First-principles data

At the DFT (PBE) level, Ga substituting for Ge (site 1 of 5) in Ge5SiN8 (Pm) (1 in 10) shows a substitution energy E_sub of 0.8 eV. According to PET-OMat-S (machine-learned potential), the (001) surface of rock-salt TiN (Fm-3m) (14.6 Å film) has a γ_surf of 1.1 J m⁻². According to DFT (PBE), the neutral point defect V_C (next to 3 Ge and 1 Si) in ordered Ge₁.₅Si₁.₅C (P3m1) (periodic cell with 32 atoms) has a near-Fermi-level density of states (DOS, window half-width ≈ 0.4 eV) of 0.173 states/eV per atom. At the PET-OMat-S (machine-learned potential) level, ordered Ta₀.₅Nb₀.₅N (P6̄m2) shows a cell volume per atom of 11 Å^3/atom. At the PW91 level, YMn6Si4Ge2 (P6/mmm) shows a net spin moment of 0.9 μ_B/atom. Measurements on bulk GeO2 (hexagonal, quartz type, P3121) find a band gap of 6.6 eV. At the hybrid DFT (HSE06) level, the α-quartz GeO₂(0001) surface (d_slab = 5.7 Å) shows a computed smallest valence-to-conduction band gap at the same k-point of 3.571 eV. At the DFT (PBEsol) level, a (110) slab of AlGaAu (≈11 Å thick, Al → Sn substitution at the outermost Al sites) shows a near-Fermi-level density of states (DOS, window half-width ≈ 0.2 eV) of 0.358 states/eV per atom. At the DFT (r2SCAN) level, ZnLi₇Si₄ (R3m) (near pair) shows a near-Fermi-level density of states (DOS, window half-width ≈ 0.4 eV) of 0.186 states/eV per atom.